Calculated properties

Compound  Space group  Case  Theory  Density of states within about 0.2 eV of the Fermi level [states/eV per atom]  Energy relative to the unstrained cell [meV/atom]  Uniaxial stress, positive in tension [GPa]
platinum gallium phosphide (Pt<sub>5</sub>GaP)  P4/mmm, No. 123  -1.5% uniaxial strain along [110]  rMS-RPBEl  0.177  3.808  -5.542